First-principles data

Calculations on IrRu7 (Fm-3m) with PBEsol yield an atomic volume of 13.4 Å3/atom. Calculations on Fe₃Si₂ (No. 166) ((0001) plane strained biaxially by -1.5%) with PBEsol+DMFT yield a maximum long-time d-shell magnetic moment in the paramagnetic phase of 0.881 Bohr magnetons, a max. instantaneous d moment of 1.880 Bohr magnetons and a mass enhancement factor of 2.229. With HSEsol, we obtain for Cu2CdGeTe4 (I-4) (-4.5% biaxial strain in the (001) plane) a calculated lowest direct band-gap energy E_dir of 0.355 eV. Calculations on La₄P₂SSb (No. 10) with LDA yield a formation energy of -1.69 eV/atom. Calculations on Al₅Cu₄Ru (No. 123) with AM05 yield an atomic volume of 13.0 Å3/atom. Calculations on InS₃Sc (No. 36) with r2SCAN+D3(BJ) yield a strong-absorption edge at α = 10 × 10⁴ cm⁻¹ of 2.882 eV, a R(589 nm) of 23.70 %, an index of refraction at 589 nm of 2.897, an extinction coefficient κ (λ = 589 nm) of 0.010, an index of refraction at 193 nm of 2.019 and an extinction coefficient κ (λ = 193 nm) of 1.592. Calculations on Nb₂Rh₃ (No. 139) with PET-OMat-S (machine-learned potential) (remark: without LO-TO splitting) yield a highest phonon wavenumber at q = 0 (without LO–TO splitting) of 229 1/cm. Calculations on Ni₄Ta₃ (No. 139) with MACE-MPA-0 (machine-learned potential) yield a G_Hill of 72.52 GPa, a Young's modulus (Voigt–Reuss–Hill average) of 190.5 GPa, a C11 of 214.9 GPa, a C12 of 148.3 GPa, a C13 of 128.7 GPa and a C33 of 304.0 GPa. With HSE06, we obtain for As₂Te₃ (arsenic tritelluride) (No. 167) (at the lattice parameters of Sb₂Te₃) a calculated lowest direct band-gap energy E_dir of 0.844 eV. Measurements on unstrained As2Te3 (C2/m) find a band gap of 1.0 eV (298 K). Calculations on Fe₅GePb₂ (No. 139) with r²SCAN yield a magnetic moment per atom of 1.59 Bohr magnetons per atom. With r²SCAN, we obtain for LaPt4NiGa2 (R-3m) an atomic volume of 17.3 Å3/atom. Calculations on Cl₆CrMg (No. 148) with OFR2 yield a magnetic moment per atom of 0.25 Bohr magnetons per atom. With r²SCAN, we obtain for Nb3V (Cmcm) (-2% uniaxial strain along [001]) a maximum distance from V to its first-shell neighbors of 3.337 angstrom and an average Poisson strain of 0.781 %. With r²SCAN, we obtain for Fe2CoNi (P4/mmm) (-4.5% biaxial strain in the (110) plane) a DOS near E_F (about ±0.2 eV) of 0.810 states/eV per atom, a mean Fermi velocity ⟨v_F⟩ of 3.153 10⁵ m/s, a spin polarisation of the electronic states near the Fermi level of -68.63 % and a largest local magnetic moment (spin contribution) of 2.857 Bohr magnetons. Calculations on Mg₂S₄Si (No. 164) (+1% uniaxial strain parallel to [112̄0]) with HSE06 yield a calculated lowest direct band-gap energy E_dir of 3.338 eV, an E_strain of 0.064 meV atom⁻¹ and an applied uniaxial stress (σ > 0 for tension) of 0.560 GPa. Calculations on Mg4AgAl3 (P4/mmm) with optB86b-vdW yield a calculated band-gap energy of 0.00 eV. With HSE06, we obtain for CrInTe4 (P2/m) (-4.5% uniaxial strain along [010]) (remark: doubtful: it relaxed to a cell whose proportions differ from the given one's by over 8%) a DOS near E_F (about ±0.4 eV) of 0.186 states/eV per atom, a largest local magnetic moment (spin contribution) of 3.322 Bohr magnetons, an E_strain of 15.09 meV atom⁻¹ and an applied uniaxial stress (σ > 0 for tension) of -3.116 GPa. Calculations on C₂GeN₂Se₂ (No. 2) with mBJ yield an effective mass of electrons of 0.83 m_0. Calculations on CsRbHg2SbP (P-3m1) with PET-OMat-S (machine-learned potential) yield a K_0 of 22 GPa. With SevenNet-0 (machine-learned potential), we obtain for Al₄CuMo₁₀Ni (No. 121) a formation energy of -0.17 eV/atom. With MEAM (force field), we obtain for Co₂FeNi (No. 119) ((001) plane strained biaxially by -0.8%) an atomic volume of 11.2 Å3/atom. With PBEsol, we obtain for ordered Hf₀.₅Ti₀.₅VN₂ (No. 25) (-1.6% uniaxial strain parallel to [001]) a calculated band-gap energy of 0.00 eV. Calculations on high-temperature tetragonal La₂NiO₄ (uniaxially strained by +4.5% along [001], zero transverse strain) with HSE06 (remark: not the ground state; doubtful) yield a calculated band-gap energy of 1.01 eV. Measurements on unstrained La2NiO4 (K2NiF4 type, I4/mmm) find a band gap of 4.0 eV. With r²SCAN, we obtain for Al₂AsGa₄N₃P₂ (No. 146) ((0001) plane strained biaxially by +0.8%) a DOS near E_F (about ±0.4 eV) of 0.066 states/eV per atom, an E_strain of 1.471 meV atom⁻¹ and a direction-averaged in-plane stress σ_ip (positive for tension) of 1.913 GPa.